Computed values

wurtzite AlN (P63mc), Sc on Al's site next to interstitial N, charge 0, spin 1/2, about Cs symmetry, nucleus: Al with 4 N at 1.81 to 1.87 Å, 1.81 Å from the atom with the most spin, mean of 2 alike
functional: r²SCAN on HSE06 geometries
aluminum-27 nuclear quadrupole coupling eQV_zz/h: 4.86 MHz
site spin magnetisation (Voronoi-cell integration): 0.024 electrons

alpha-Al<sub>2</sub>O<sub>3</sub>, point defect Ta<sub>Al</sub>, charge -3, spin 1/2, about C1 symmetry, nucleus: Al with 5 O at 1.82 to 2.10 Å, 2.52 Å from the atom with the most spin
functional: PBEsol on HSE06 geometries
remark: this charge is never the stable one
aluminum-27 nuclear quadrupole coupling eQV_zz/h: -8.64 MHz
site spin magnetisation (Voronoi-cell integration): 0.042 electrons